Relaxed structures from a DFT study of SiH2I2 adsorbed on bare In0.5Ga0.5As(110)

They can include metastable forms and reference structures, such as a clean host or a free molecule. Learned potentials proposed many of the starting structures, and made any amorphous part.

A slab (As30Ga15H2I2In15Si), relaxed in r2SCAN+rVV10 with the first 24 atoms held:
65
Lattice="10.1604 0 0 -0.0606 14.3474 0 0 0 30" pbc="T T F"
As 9.29 2.441 5
As 2.495 7.223 5.001
As 5.863 12.005 5.002
As 2.868 0.101 5.187
As 6.235 4.884 5.186
As 9.6 9.665 5.185
In 0.324 0.246 5.726
In 3.692 5.027 5.726
In 7.057 9.808 5.729
Ga 7.025 2.679 5.833
Ga 0.23 7.46 5.834
Ga 3.598 12.243 5.835
As 5.894 1.146 7.337
In 0.028 3.471 7.277
As 9.26 5.927 7.338
In 3.393 8.253 7.279
As 2.467 10.711 7.339
In 6.761 13.036 7.279
Ga 3.418 1.101 7.382
Ga 6.785 5.884 7.382
Ga -0.008 10.668 7.379
As 2.648 3.445 7.492
As 6.013 8.226 7.495
As 9.381 13.01 7.493
As 5.92 4.767 9.43
As 9.295 9.543 9.442
As 2.503 14.326 9.429
In 6.847 2.318 9.476
As 9.469 2.273 9.533
Ga 3.435 4.692 9.489
In 0.055 7.081 9.492
As 2.681 7.066 9.548
Ga 6.816 9.46 9.488
As 6.027 11.816 9.506
In 3.395 11.867 9.514
Ga 0.028 14.262 9.477
Ga 6.871 13.107 11.427
As 2.536 3.49 11.453
As 5.874 8.265 11.46
As 9.315 13.091 11.479
As 6.054 1.039 11.603
Ga 0.072 3.448 11.596
As 9.425 5.795 11.639
Ga 3.391 8.25 11.636
In 3.419 1.018 11.705
In 6.791 5.798 11.709
In 0.041 10.615 11.689
As 2.662 10.613 11.679
In 3.658 4.987 13.234
Ga 0.363 7.336 13.156
In 7.151 9.602 13.242
In 0.289 0.275 13.289
Ga 7.091 2.497 13.273
As 5.919 11.949 13.404
Ga 3.355 11.987 13.617
As 9.472 2.619 13.785
As 2.69 7.328 13.818
As 6.119 4.625 13.982
As 9.587 9.423 14.015
As 2.689 14.294 14.012
H 8.469 13.138 14.859
Si 7.024 12.951 15.182
I 6.264 0.901 15.706
I 3.093 10.744 15.844
H 6.884 12.218 16.458

A slab (As30Ga15H2I2In15Si), relaxed in r2SCAN+rVV10 with the first 24 atoms held:
65
Lattice="10.1604 0 0 -0.0606 14.3474 0 0 0 30" pbc="T T F"
As 9.29 2.441 5
As 2.495 7.223 5.001
As 5.863 12.005 5.002
As 2.868 0.101 5.187
As 6.235 4.884 5.186
As 9.6 9.665 5.185
In 0.324 0.246 5.726
In 3.692 5.027 5.726
In 7.057 9.808 5.729
Ga 7.025 2.679 5.833
Ga 0.23 7.46 5.834
Ga 3.598 12.243 5.835
As 5.894 1.146 7.337
In 0.028 3.471 7.277
As 9.26 5.927 7.338
In 3.393 8.253 7.279
As 2.467 10.711 7.339
In 6.761 13.036 7.279
Ga 3.418 1.101 7.382
Ga 6.785 5.884 7.382
Ga -0.008 10.668 7.379
As 2.648 3.445 7.492
As 6.013 8.226 7.495
As 9.381 13.01 7.493
As 5.921 4.771 9.432
As 9.293 9.53 9.422
As 2.5 14.338 9.442
In 6.851 2.325 9.473
As 9.476 2.279 9.54
Ga 3.439 4.689 9.493
In 0.055 7.069 9.5
As 2.683 7.061 9.547
Ga 6.818 9.445 9.508
As 6.031 11.808 9.499
In 3.407 11.88 9.486
Ga 0.019 14.268 9.474
Ga 6.856 13.09 11.425
As 2.541 3.536 11.502
As 5.929 8.317 11.509
As 9.3 13.067 11.457
As 6.072 1.036 11.603
Ga 0.071 3.457 11.609
As 9.414 5.794 11.647
Ga 3.47 8.214 11.625
As 2.614 10.564 11.613
In 3.446 1.077 11.691
In 6.78 5.831 11.703
In -0.035 10.574 11.696
Ga 0.349 7.368 13.143
Ga 3.487 12.194 13.149
In 0.242 0.261 13.255
Ga 7.084 2.515 13.272
In 3.688 5.049 13.286
As 5.938 11.88 13.394
In 6.992 9.348 13.663
As 9.471 2.606 13.796
As 2.676 7.384 13.809
As 6.152 4.651 13.991
As 9.573 9.434 13.989
As 2.662 14.261 14
H 8.363 13.165 14.886
Si 6.91 12.999 15.181
I 6.197 0.97 15.688
I 5.767 8.528 15.96
H 6.739 12.282 16.462
